Simulation summary

With r²SCAN, we obtain for LaMgNi₈B₂(10-11) [P6/mmm, #191] (nonmagnetic calculation) a workfunction of 4.32 eV.
With r²SCAN, we obtain for BaPt₃Au₂(21-30) [P6/mmm, #191] a workfunction of 3.73 eV.
Calculations on the (112) surface of YZr2N3 [I4/mmm] with r2SCAN+rVV10 yield a workfunction of 2.04 eV.
Calculations on pyrite-type Ir₃Te₈(21-31) [R-3, #148] with r2SCAN+rVV10 yield a workfunction of 4.94 eV.
With r²SCAN, we obtain for ZrPd₂Cu(110) [I4/mmm, #139] a workfunction of 3.97 eV.
With RPBE, we obtain for Pd₂AuBi(110) [Fm-3m, #225] a workfunction of 4.44 eV.
Calculations on YCuSb₂(111) [P4/nmm, #129] with r²SCAN yield a workfunction of 4.27 eV.
Calculations on Fe₂BeSi(100) [I4/mmm, #139] with r²SCAN yield a workfunction of 4.78 eV.
Calculations on the (10-11) surface of Y3PtAg2 [P-3m1] with r²SCAN yield a workfunction of 2.98 eV.
With r2SCAN+rVV10, we obtain for the (001) surface of Nd2Bi [I4/mmm] a workfunction of 2.64 eV.
Calculations on NaPt₂Zn₄(110) [P4₂/mnm, #136] with r²SCAN yield a workfunction of 4.33 eV.
Calculations on Nb₄NiSi(100) [P4/mcc, #124] (nonmagnetic calculation) with r²SCAN yield a workfunction of 4.09 eV.
Calculations on V₃C(021) [Cmcm, #63] with r²SCAN yield a workfunction of 4.34 eV.
With r²SCAN, we obtain for BiThTe(001) [P4/nmm, #129] a workfunction of 3.73 eV.
With r2SCAN+rVV10, we obtain for Zr₂Si(332) [I4/mcm, #140] a workfunction of 3.99 eV.
With r²SCAN, we obtain for Ti₃NbAl₂(0001) [P-3m1, #164] a workfunction of 3.45 eV.
With r²SCAN, we obtain for Y₄UPd₁₅(113) [P4/mmm, #123] a workfunction of 3.91 eV.
With r²SCAN, we obtain for the (103) surface of Ti2Rh3Cu [P4/mmm] a workfunction of 4.47 eV.
With GGA-PBEsol, we obtain for Hf₂Nb₂C₃(31-1) [C2/m, #12] a workfunction of 3.88 eV.
Calculations on Ni₄Ir(110) [I4/m, #87] with r²SCAN yield a workfunction of 4.36 eV.
With r2SCAN+rVV10, we obtain for ScIn₂(131) [Cmmm, #65] a workfunction of 4.13 eV.
With r2SCAN+rVV10, we obtain for InTe(111) [Fm-3m, #225] a workfunction of 4.12 eV.
With r2SCAN+rVV10, we obtain for SrInBi(001) [Pnma, #62] a workfunction of 3.82 eV.
Calculations on the (311) surface of LaAg2In [Fm-3m] with r²SCAN yield a workfunction of 3.44 eV.